## CF<sub>2</sub> adsorbed at the bare (-111) face of monoclinic ZrO<sub>2</sub>, molecularly adsorbed at 0.75 per nm²
r2SCAN+rVV10 results
remark: not checked against measurements; partly dissociated, with a bond stretched by over 18%; at best metastable, as a reacted form is lower in r2SCAN+rVV10; a bond of the surface opens
adsorption energy E<sub>ads</sub> (negative = exothermic): -2.13 eV

## amorphous indium gallium oxide with an atomic In:Ga ratio of 3:1, In atom (bonded to 6 O; 3.92 Å from the defect) at an O vacancy holding one H (charge +1; as H on metal; the missing O was bonded to 1 In and 2 Ga; nearest metals Ga at 2.1 Å, In at 2.3 Å, Ga at 2.7 Å, Ga at 3.3 Å and In at 3.5 Å)
HSE06 on r2SCAN geometries results
remark: such values missed their lab check, which had only other elements; a learned potential made the glass
nuclear quadrupole interaction constant C_Q(¹¹⁵In): -195 MHz